At the ωB97M-V//ωB97X-D3(BJ) level, gaseous Rh(iPr-amd)(C2H4) (name: (N,N'-diisopropylacetamidinato)(ethylene)rhodium) shows a Rh 4d contribution to the orbital from which the electron is removed in vertical ionisation of 72 %, a N 2p contribution to the orbital from which the electron is removed in vertical ionisation of 22 % and a r_rms (ionized orbital, vertical ionization) of 1.5 Å.